Simulation summary

CsHfF5 in Cm / HSE06, on the structure from r2SCAN, of the electrons alone, at long wavelengths / index of refraction calculated with HSE06: 1.503 / HSE06-calculated refractive-index anisotropy Δn: 0.035
Au3ScCl6 in R-3 / HSE06, on the structure from r2SCAN+rVV10, of the electrons alone, at long wavelengths / index of refraction calculated with HSE06: 2.086 / HSE06-calculated refractive-index anisotropy Δn: 0.127